Computed values

compound  symmetry  case  functional  work function [eV]
ScHfOs2  Fm-3m  (110) surface  r2SCAN  4.35
Tb2FeSi2  C2/m  (20-1) surface  r2SCAN  2.62
Sc2SbAs  P4/nmm  (0 0 1) surface plane  r2SCAN  4.51
Au2GaAl3  Pn-3m  (2 1 1) surface plane  r2SCAN  4.26
Ta4Re4C  P4/mmm  (110) surface  r2SCAN  4.78
Lu2OsAl3  P63/mmc  (10-10) surface plane  r2SCAN  3.39
LiPtBi  P63/mmc  (0001) surface plane, a different cut  r²SCAN+rVV10  3.56
Os3Ir  Pmmn  (0 1 2) surface plane  r2SCAN  5.34